W₈MnAl in P4/m, tetragonal was studied in r²SCAN, where its magnetic moment per atom equals 0.32 μB per atom.
the NiRhPt₂(102) surface in P4/mmm, tetragonal was studied in r²SCAN, where its workfunction equals 5.19 eV.
Within r²SCAN, Ti₂TcAl in P4/mmm, tetragonal is found to have a magnetic moment per atom of 0.00 μB per atom.
Zn₆InAl₈Sb₉Te₆ in C2, monoclinic was studied in r²SCAN, where its ion-clamped dielectric constant (r²SCAN) equals 9.66.
FeNiSi₂ in P2₁, monoclinic was studied in r²SCAN, where its atomic volume equals 10.8 Å³/atom.
La4Ni3O12 in R-3 was studied in r²SCAN, where its E_form equals -2.44 eV per atom.
Within r²SCAN, the Ru₃Ir(0001) surface in P6₃/mmc, hexagonal (slab: large) is found to have an energy of adsorption of H₂O (r²SCAN meta-GGA) of -0.62 eV, an energy of adsorption of NH₃ (r²SCAN meta-GGA) of -1.15 eV and a r2SCAN adsorption energy difference (H₂O minus NH₃) of 0.52 eV.
AuHg₂Sn in Cmce, orthorhombic was studied in r²SCAN+rVV10, where its atomic volume equals 23.7 Å³/atom.